crystal	space group	case	theory	volume [Å³ per atom]
Sn2TeO6	C2/c	no spin	r2SCAN+rVV10	12.2